Calculated properties

PBEsol at r2SCAN's lattice gives the Te_As–Hᵢ center in zinc-blende GaAs (F4̄3m) (charge 0, C3v symmetry, local vibrational mode: the 2nd highest of 2, a bend or wag of H across its bond to Ga, 2-fold degenerate) an ω_harm (64-site cell, 1 k-point) of 719 cm^-1.
HISS gives interstitial C near the interface of SiO2 on 4H-SiC(11-20) (2.5 Å into the amorphous SiO2 from interface 2, bonded to 2 O + 1 Si at charge +2, bonded to 2 O + 1 Si at charge -2) (remark: one site in one model; one charge is only metastable; includes a wider rearrangement of the stack; its rebonding leaves an atom further out short of a bond; the defect moves or rebonds away from this site; not converged with the cell's size; the same calculation in HSE06 missed its lab check) a (+2/+1) charge transition level above the VBM of 4H-SiC of -0.25 eV.
r2SCAN ΔSCF on r2SCAN+rVV10 geometries gives a surface O atom (bonded to Ga, and to W of the adsorbate; 0.2 Å below the adsorbate-free surface's top heavy atom; one of 2 alike) beside the adsorbed product of the step O-H* + O-WF5* → (O)2WF4* + HF (earlier: WF6 binds at O-H and loses F as HF) on InGaZnO₄ (amorphous, 6.9 surface OH per nm²) (adsorbed at a surface density of 0.86 × 10¹⁴ per cm²) (remark: its lab check passed, but had no case like this; one small patch, and a learned potential made the glass; the surface is metastable, as it has a lower form; the product may have lower forms) a BE(O 1s) relative to E_vac of the surface prior to adsorption (single-line experimental calibration) of 536.64 eV, an O 1s relative binding energy (substrate line set to zero) of 2.09 eV, an O 1s BE shift from the substrate line (initial-state part only) of 1.56 eV and a final-state (screening) contribution to the O 1s binding energy shift from the substrate line of 0.53 eV.
ωB97X-D3(BJ) predicts that the product complex of RhF₆ + HN(CH₃)₂ → Rh(N(CH₃)₂)F₅ + HF (gas-phase protolysis) (spin quartet) has a separation of the hydrogen and fluorine atoms between which the reaction forms a bond of 0.95 Å and a Mayer bond order of the H–F bond formed in the reaction of 0.89.
PBEsol on HSE06 geometries predicts that F on O's site next to F on O's site in α-Al2O3 (R-3c) (charge -1, spin 1/2, about C1 symmetry, nucleus: F with 3 Al at 1.83 to 2.11 Å and 1 F at 2.06 Å, part of the defect, 3.01 Å from the atom with the most spin) (remark: this charge is never the stable one; in a test radical the isotropic part was over 25% off the all-electron value) has an isotropic ¹⁹F hyperfine coupling constant of -2.12 MHz and an anisotropic ¹⁹F hyperfine constant b (A∥ = a + 2b) of 0.80 MHz.
transition-state theory on r2SCAN+rVV10 gives the reaction Ge-H* + AlMe3 → Ge-Me* + AlHMe2 (ligand's swap with surface hydrogen) on H-saturated Ge(100)-(2×1) dimer surface, one H per dimer atom (1.28 nm² surface cell) (remark: not checked against measurements) a log10[k(300 °C)/s⁻¹], starting from the adsorbed state of 3.0 and a log10[k(400 °C)/s⁻¹], starting from the adsorbed state of 4.3.
r²SCAN predicts that layered hexagonal AlN co-doped with 6.25 cat% Mg and 2.08 cat% Mo, held flat (unstressed, disorder represented by a single Al₄₄Mg₃MoN₄₈ quasirandom cell) (remark: not checked against measurements) has a ΔE relative to wurtzite of 181.1 meV per formula unit.
harmonic transition-state theory on RPBE//rev-vdW-DF2 predicts that the reaction Ir(C2H4)2(acac)* → Ir(C2H4)(acac)* + C2H4* on Ir(111) precovered with 6.2 CH3 per nm² (1.61 nm² cell, acac: acetylacetonate) (remark: a lower path may have been missed; no saddle was found on the path; may be too fast, as any rise to the separated fragments isn't counted; the reactant is unbound in this method, so this means little) has a log10 of the forward rate coefficient in s⁻¹ at 200 °C of -35.1, a log10 of the forward rate coefficient in s⁻¹ at 300 °C of -26.6 and a log10 of the forward rate coefficient in s⁻¹ at 400 °C of -20.7.
DD-PBE0 predicts that substitutional F at the O site in a-InGaZnO with In:Ga:Zn = 2:1:1 (O site originally coordinated by two Ga (1.83, 1.88 Å) and one In (2.12 Å), Fermi level at the CBM, referenced to ½F₂ and ½O₂) (remark: a learned potential made the glass; not checked against measurements; one site in one model) has a defect formation energy, q = +1 of -0.01 eV.
r2SCAN with semicore states gives a Zn atom (bonded to 4 O at 1.90 to 2.03 Å) in amorphous gallium zinc oxide with an atomic Ga:Zn ratio of 2:1 (pristine structure from quench run 7) (remark: such values missed their lab check; a learned potential made the glass) a ⁶⁷Zn quadrupolar coupling constant C_Q of 25.5 MHz.
PBEsol on HSE06 geometries gives the Ge_Si–Cuᵢ center in α-quartz SiO₂ (charge +2, spin 1/2, about C1 symmetry, nucleus: O with 1 Si at 1.68 Å, 1 Ge at 1.78 Å and 1 Cu at 2.16 Å, 2.16 Å from the atom with the most spin) a ¹⁷O A_iso of -29.4 MHz, an anisotropic ¹⁷O hyperfine coupling constant b (A∥ = a + 2b) of -10.8 MHz and a Voronoi spin population of the atom of 0.062 electrons.
PBE0-D3(BJ)//ωB97X-D3(BJ) gives the gas-phase reaction SiHCl₃ + CH₃CH₂OH → SiCl₃OCH₂CH₃ + H₂ a H(products) − H(reactants) at 298 K of -99.9 kJ/mol.
rev-vdW-DF2//r2SCAN+rVV10 gives the reaction 1/2 Cl2(g) → Cl(surface) on initially bare Ru(10-10), after adsorbing 1.1 Cl per nm² (0.92 nm² cell) (remark: r2SCAN+rVV10 missed its lab check; its electronic state is in doubt; r2SCAN+rVV10's magnetism here may be an artefact) a mean ΔE_rxn from zero up to this coverage of -2.62 eV.
binary-encounter-Bethe (BEB) theory on Hartree-Fock orbitals with an ωB97M-V threshold gives gaseous SnCl2(NEt2) (name: dichloro(diethylamido)tin) (remark: this method missed its lab check) a maximum total EI cross section of 22.3 Å².
r²SCAN predicts that Mg segregant at the coincidence interface between Rh(111) and β-Si₃N₄(0001) (1.56 nm² of interface per solute atom, surface cell ratio 25:3, relative rotation 30°, residual Si₃N₄ strain 2% / 2%) (remark: not checked against measurements; an idealized interface, with no sites tried inside the Si3N4; the host has moments that may be an artifact; the fracture surfaces are metastable; includes a transfer of charge that parted faces wouldn't have) has an E_seg^FS, solute from a bulk substitutional site in Rh to the Si₃N₄ fracture surface (negative = binding) of -0.96 eV.
DD-RSH-CAM predicts that a Rh_Ti center in tetragonal PbTiO₃ (remark: less sure for a partly filled d or f shell) has a (0/+) donor level above the valence band of 0.52 eV, a (0/+) donor level below the conduction band of 3.34 eV, a (−/0) acceptor level above the valence band of 1.04 eV and a (−/0) acceptor level below the conduction band of 2.82 eV.